First-principles data

Ta$_{2}$CrRu (space group Fm-3m), point defect Mn$_{Ru}$, 1 in every 8 substituted by DFT-PBEsol => average DOS within approximately ±0.4 eV of the Fermi level 0.431 states/eV per atom
Y$_{5}$Hf$_{3}$As$_{8}$ (space group R-3m) by DFT-PBEsol => average DOS within approximately ±0.4 eV of the Fermi level 0.310 states/eV per atom
Ti2W7 (space group P-3m1), V substituting for W (next to 4 Ti and 10 W), 1 in 28 by DFT (LDA) => average DOS within approximately ±0.4 eV of the Fermi level 0.749 states/eV per atom
Ta$_{3}$In (space group Pm-3n) by rev-vdW-DF2 => average DOS within approximately ±0.4 eV of the Fermi level 1.234 states/eV per atom